Calculations on monoclinic In₅GaAs₆(010) surface [Cm, no. 8] (13.0 Å film) with LDA yield an electron affinity χ of 4.5 eV. Calculations on monoclinic Ge₂SiN₄(010) surface [P2₁/m, no. 11] (4.6 Å film) with HSE06@PBE yield an electron affinity χ of 5.2 eV. With vdW-DF-cx, we obtain for a sheet of 1T-SnSe2 [P-3m1] (3 layers) an electron affinity χ of 5.4 eV. Experimentally, SnSe2 (P-3m1) has an electron affinity of 5.18 eV (n-type). With WC, we obtain for a (0001) film of yttrium sesquioxide (Y₂O₃) (about 10 Å thick) an electron affinity χ of 0.5 eV. With PBE, we obtain for the (110) surface of SnGe [F-43m] (10.8 Å film, hydrogen-capped) an electron affinity χ of 4.2 eV. Calculations on the (11-20) surface of Ga2Al3As5 [R3m] (8.1 Å film) with PBE yield an electron affinity χ of 4.1 eV. With optB86b-vdW, we obtain for the (11-20) surface of Sn3SSeTe [P3m1] (8.5 Å film) an electron affinity χ of 3.8 eV. With LDA, we obtain for hexagonal gadolinium sesquioxide(0001) surface (5.8 Å film) an electron affinity χ of 3.3 eV. In experiments on Gd2O3 (Ia-3), the electron affinity is 2.5 eV. With PBE+D3(BJ), we obtain for a sheet of romarchite (tin(II) oxide) (4 layers) an electron affinity χ of 4.0 eV. As measured, SnO (P4/nmm) has an electron affinity of 3.8 eV (printed film about 4 nm thick, UPS). With PBEsol, we obtain for trigonal Cd₃ZnSe₄(112̄0) surface [P3m1, no. 156] (4.2 Å film) an electron affinity χ of 3.7 eV. Calculations on trigonal MgZnO₂(112̄0) surface [P3m1, no. 156] (4.9 Å film) with LDA yield an electron affinity χ of 3.9 eV. Calculations on a sheet of monoclinic HfZrS₄ [C2/m, no. 12] (1 layer) with PBE+D3(BJ) yield an electron affinity χ of 5.3 eV. With PBE, we obtain for 2H-aluminium nitride(101̄0) surface (10.8 Å film) an electron affinity χ of 2.8 eV. As measured, AlN (wurtzite, P63mc) has an electron affinity of 1.9 eV (298 K). With revPBE, we obtain for the (112̄0) surface plane of rhombohedral sodium bismuth disulfide (NaBiS₂) [R3̄m, no. 166] (6.1 Å film) an electron affinity χ of 3.8 eV. With PBE, we obtain for monoclinic LiScTe₄(001) surface [P2₁/c, no. 14] (13.9 Å film) an electron affinity χ of 4.3 eV. With r2SCAN, we obtain for the (10-10) surface of Sn3STe2 [P-3m1] (15.0 Å film) an electron affinity χ of 4.1 eV.